According to optB88-vdW//rev-vdW-DF2, SiCl2CH3 adsorbed at the Si-terminated (011) face of MnP-structured RhSi, with axes b < a < c (remark: the same calculation in rev-vdW-DF2 missed its lab check; some starts fell apart, so it may be short-lived) has a formation energy relative to CH4(g), SiH4(g), HCl(g) and H2(g) of -2.63 eV.
According to HSE06 (relaxed in HSE06), interstitial N2 in amorphous Ga-Zn-O (Ga:Zn = 1:1) (void-adjacent site where it sits as molecular N2 in charge state 0, neither N bonded to a metal, EF at the CBM, relative to N2 gas) (remark: a learned potential made the glass; not checked against measurements; without dispersion; one site in one model) has a ΔEf (charge 0) of 1.45 eV.
According to RPBE//rev-vdW-DF2, surface-bound SiFI2 on silicon-terminated CoSi2(111) (remark: the same calculation in rev-vdW-DF2 missed its lab check) has a formation energy relative to HF(g), SiH4(g), HI(g) and H2(g) of -2.62 eV.
At the HSE06 (relaxed in HSE06) level, interstitial O in amorphous Ga-Zn oxide (Ga:Zn = 1:2) (at a site where it rests at charge 0 as a peroxide ion, with O bonded to Ga at 1.89 Å, Zn at 2.03 Å, and O bonded to Zn at 2.05 Å, Zn at 2.23 Å, Zn at 2.24 Å, Fermi level at the conduction band minimum, against ½O2) (remark: a learned potential made the glass; not checked against measurements, and a related check on crystals missed; one site in one model) shows a ΔEf (charge 0) of 0.64 eV, a ΔEf (charge -1) of -0.61 eV and a ΔEf (charge -2) of -2.13 eV.